Crystal  Symmetry  Functional  Largest lasting moment of a d shell in the paramagnet [μB]  Largest instantaneous moment of a d shell [μB]
tetragonal Rh₄NiAuGa₂  P4/mmm  PBEsol+DMFT  0.378  1.208